mBEEF predicts that v_{Zr}^× (site 4 of 4) in HfZr4Nb2N7 [Cm, No. 8] (42-atom supercell, elemental reference states) (remark: doubtful: it includes the strain energy of another functional's geometry) has a formation energy of 2.20 eV. r²SCAN+SOC gives the (11-20) surface plane of RbY2TlS4 [P-6m2, No. 187] (4.0 Å thick film) (remark: doubtful: it includes the strain energy of another functional's geometry) a surface energy of 0.52 J/m². r²SCAN+SOC predicts that LaAuGe [P-6m2, No. 187] has a density of states within about 0.4 eV of the Fermi level of 0.555 states/eV per atom. v2-sregTM gives the (100) surface plane of CrPtNi3 [C2/m, No. 12] (19.0 Å thick film) a calculated band gap of 0.00 eV. PBEsol predicts that HgZnO2 [R-3m, No. 166] (remark: doubtful) has a hole mass (harmonic mean over directions) of 1.240 m_e. PBEsol predicts that Ag_{Cu} (site 1 of 2) in SrCu3O4 [Cmmm, No. 65] (substitution level 1/12) has a lattice constant a of 5.467 Å, a lattice constant b of 10.94 Å, a lattice constant c of 3.555 Å, a mean distance from the doped site to its 4 nearest neighbours of 2.202 Å and a change in volume per atom of 1.091 %. HSE06 predicts that the (11-20) surface plane of CsMnInCl6 [P312, No. 149] (9.8 Å thick film) has a mean distance to the nearest neighbour of 2.551 Å, a distance between the film's outermost nuclei of 9.883 Å and a shortest distance between two atoms of 2.300 Å. r²SCAN+rVV10 predicts that the (110) surface of Mg3PdIn [C2/m] (8.3 Å film) (remark: doubtful: it includes the strain energy of another functional's geometry) has a surface energy of 1.01 J/m². PET-OMat-S (machine-learned potential) gives Te_{S}^× (site 2 of 7) in W3VS7Te [P3m1, No. 156] (36-atom supercell, elemental reference states) (remark: doubtful: it includes the strain energy of another functional's geometry) a formation energy of 1.39 eV. MN15-L gives IrRh2Al8 [P1] a density of states within about 0.4 eV of the Fermi level of 0.301 states/eV per atom. GAM predicts that In_{Mn} (site 2 of 2) in MnSb2Te4 [P-1, No. 2] (substitution level 1/4) (remark: not the ground state; doubtful: it includes the strain energy of another functional's geometry) has a substitution energy of 0.35 eV. HSE06+D3(BJ) predicts that a 2D form of Zr2TaS6 [C2/m, No. 12] (number of layers: 2) has a calculated band gap of 0.00 eV. r²SCAN predicts that the (100) surface plane of AgCu2Al [Pmmn, No. 59] (6.4 Å thick film) (remark: doubtful) has a density of states within about 0.2 eV of the Fermi level of 0.424 states/eV per atom. SevenNet-0 (machine-learned potential) predicts that a neutral Hf vacancy (16-fold site) in Hf2RuSi2 [C2/m] (30-atom cell, from the pure elements) has a formation energy of 3.03 eV. HISS gives MgV4O10 [Amm2, No. 38] a largest spin moment on one atom of 0.783 μB. PBEsol predicts that Ga_{Zn} in Zn2AlNO2 [Cmc21, No. 36] (substitution level 1/12) has a substitution energy of 0.46 eV. HSE06 predicts that v_{Ga}^× (12-fold site) in ScZnGa5 [P4/mmm, No. 123] (supercell of 28 atoms) has a density of states within about 0.4 eV of the Fermi level of 0.296 states/eV per atom. r²SCAN+D3(BJ) gives a sheet of TiCl2 [Fmm2] (2 layers) an ionization potential of 4.35 eV. SevenNet-0 (machine-learned potential) predicts that Ti4Ni5Ag3Al4 [P-43m, No. 215] has a formation energy of -0.37 eV per atom. HSE06 predicts that TlCuS [P4/nmm, No. 129] has a calculated band gap of 0.65 eV. PBEsol predicts that v_{Ni}^× in Rh3Ni2 [I4/mmm, No. 139] (25-site supercell, μ_Ni at the Ni-rich limit) has a formation energy of 1.73 eV. TM predicts that Ag_{Zn} in Mg2Cd2ZnS5 [Cm, No. 8] (substitution level 1/5) (remark: doubtful: it includes the strain energy of another functional's geometry) has a substitution energy of 2.47 eV. CAM-B3LYP gives NaSbS2 [C2/m, No. 12] a median energy of the optical transitions of 7.091 eV. r²SCAN predicts that the (010) surface plane of MgZnO2 [Pmc21, No. 26] (16.8 Å thick film) has a mean distance to the nearest neighbour of 1.941 Å, a distance between the film's outermost nuclei of 14.94 Å and a shortest distance between two atoms of 1.879 Å. HSEsol+SOC gives a (100) film of Sr4Sb2N (about 10 Å thick (on the ordered crystal's own axes), with As for the outermost Sb) a calculated band gap of 0.00 eV. SOGGA gives RhPtAl2 [P4/mmm, No. 123] a density of states within about 0.4 eV of the Fermi level of 0.293 states/eV per atom, a shear modulus (Hill average) of 99.54 GPa, a Young's modulus (Hill average) of 258.8 GPa, a Poisson's ratio (Hill average) of 0.300, a longitudinal speed of sound in a polycrystal of 5.696 km/s and a transverse speed of sound in a polycrystal of 3.046 km/s. HSE06 predicts that Si substituting for Al (site 2 of 2) in Sc2InAl3N6 [P-3m1] (1 in 12) has a calculated widest gap near the Fermi level of 2.161 eV and a calculated gap between filled and empty levels of 0.000 eV. r²SCAN gives the (11-20) surface plane of MgHg3S3Se [R3m, No. 160] (4.2 Å thick film) an electron affinity of 4.02 eV. HSE06 gives a (100) film of VPd2 (about 12 Å thick, with Pt for the outermost Pd) a calculated band gap of 0.00 eV. HSE06 predicts that a slab cut parallel to the (001) plane of La3Ga2Ge4 (film thickness ~8 Å, plane indexed on the ordered lattice, Zn replacing the outermost Ga atoms) has a density of states within about 0.2 eV of the Fermi level of 0.294 states/eV per atom. r²SCAN+D3(BJ) predicts that Cl_{S} (next to 3 Ta) in TaSn2S2Se4 [P3m1, No. 156] (substitution level 1/8) has a lattice constant a of 3.689 Å, a lattice constant c of 18.43 Å, a mean distance from the doped site to its 3 nearest neighbours of 2.801 Å and a change in volume per atom of 1.260 %. HSE06 gives H_{i}^× in InAl3PAs3 [P3m1, No. 156] (supercell of 48 atoms) a calculated widest gap near the Fermi level of 0.783 eV, a calculated gap between filled and empty levels of 0.641 eV, a net spin moment of the cell of 1 μB and a largest spin moment on one atom of 0.176 μB.